Task: estimate the HISS result for an O vacancy near the o-Hf0.5Zr0.5O2(100)/a-SiO2 interface (interface 2, 0.4 Å deep in orthorhombic Hf0.5Zr0.5O2, 1 bonds to Hf and 1 to Zr) (remark: one site in one model; shallow levels aren't counted).
Answer: stable charge with the Fermi level at the VBM of orthorhombic Hf0.5Zr0.5O2 2 e and stable charge with the Fermi level at the CBM of orthorhombic Hf0.5Zr0.5O2 0.00 e